Within HSE06, CaZnRuSi2 (I-4m2) is found to have a calculated energy band gap of 0.00 eV.